Simulation summary

compound; case; functional; remark; IIR per cell (E ⊥ surface) [km/mol]
H/Si(110) (H-capped everywhere but the reacting site); band of the bend of SiH bonded to Si (one mode per cell) at the reacting site after the step Si2H5* → SiH* + SiH4(g) (at two bonded surface atoms (Si-Si2H5 and Si-H)), slab model with a cell area of 1.3 nm²; r2SCAN+rVV10; "not checked against measurements; this method's intensities are noisy on Si and Ge, and weak ones by twofold or more; the product may have lower forms"; 0.3
a-SiO2 (4.1 OH/nm²); "band of the O-H stretch of hydrogen-bonded OH bonded to Si (the 3rd highest in wavenumber of 3 such; one mode per cell) at the reacting site after the step O-H* + Hf(NEtMe)4 → O-Hf(NEtMe)3* + HNEtMe, slab model with a cell area of 1.5 nm²"; rev-vdW-DF2; "not checked against measurements; one small patch, and a learned potential made the glass; the product may have lower forms"; 400